1. CdSnO3 in Pnma, (100) surface, 5.6 Å film: HSE06 surface energy 1.06 J/m²